Simulation summary

| Compound | Space group | Case | Functional | Remark | Directionally averaged hole effective mass (harmonic mean) [m0] |
|---|---|---|---|---|---|
| In4TeSeS2 | Pm, #6 | - | DFT-LDA | - | 0.160 |
| Al3AsSb2 | Imm2, #44 | - | DFT (PBEsol) | - | 0.196 |
| Ca2Pt3O8 | R-3m | - | WC | - | 2.787 |
| Zn7HgSe4S4 | Pm, #6 | - | GLLB-SC | - | 0.377 |
| Ge2COS | Cc, #9 | - | DFT-LDA | - | 1.664 |
| BP (boron phosphide) | P63/mmc, #194 | sheet, 3-layer-thick film | r²SCAN+rVV10 | - | 0.183 |
| ordered MgCl1.5Br0.5 | P-6m2, #187 | - | PBE+D3(BJ) | doubtful | 3.056 |
| TlGaSeTe | P3m1 | sheet, 2 layers | DFT-LDA | - | 1.322 |